First-principles data

We ran SCAN on CuAg2F4 (Cmce) (+0.5% (001) biaxial strain) and found that its maximum site-projected spin moment is 0.741 Bohr magnetons.
We ran HSE06 on KIrF6 (R-3m) and found that its maximum site-projected spin moment is 1.392 Bohr magnetons and its median photon energy of the optical transitions is 9.630 eV.
When AlNiTlF6 (P312) is calculated with HSE06, the maximum site-projected spin moment is 1.790 Bohr magnetons.
When MnCdTe2 (Cm) (+2% (001) biaxial strain) is calculated with mBJ, the maximum site-projected spin moment is 4.227 Bohr magnetons.
We ran MS-PBEl on AlTi2BaO6 (Cm) and found that its maximum site-projected spin moment is 0.813 Bohr magnetons.
When Ti7In4 (R-3m) (+1% uniaxial strain along [0001]) is calculated with BEEF-vdW (remark: doubtful), the maximum site-projected spin moment is 0.609 Bohr magnetons.
We ran HSE06+D3(BJ) on vanadium dioxide (Fmm2) and found that its maximum site-projected spin moment is 0.821 Bohr magnetons.
We ran MS1 on ferrous pyrophosphate (P21/c) and found that its maximum site-projected spin moment is 3.688 Bohr magnetons.